DFT results

At the DFT-r2SCAN level, neutral V_Si (next to 2 Ge, 3 Si and 5 W) in W3MoGe2Si6 (Pm, monoclinic) (supercell of 24 atoms) shows a density of states within about 0.4 eV of the Fermi level of 0.347 states/eV per atom. At the SCAN+rVV10 level, Gd3S4 (I-43d, cubic) shows a density of states within about 0.4 eV of the Fermi level of 1.139 states/eV per atom, a spin polarisation near the Fermi level of -42.77 % and a largest spin moment on one atom of 6.937 μB.